Crystal	Space group	Theory	Remark	Result
PmNpO₄	P4/mbm	DFT (r2SCAN)	4f levels left out	formation energy with SOC -3.608 eV atom⁻¹
tetragonal Ni₃P(110) on top of monoclinic BiSe₂(100)	-	r2SCAN+rVV10	-	dipole-induced potential shift at the interface -0.72 eV